Calculated properties

formula  symmetry  system  method  remark  hole mass (harmonic mean over directions) [m_e]
pyrochlore Bi2Sn2O7  Fd-3m  +1% biaxial strain in the (110) plane  r²SCAN  doubtful  3.194
lithium barium orthosilicate  I-42m  +1% (100) biaxial strain  HSE06  doubtful  1.202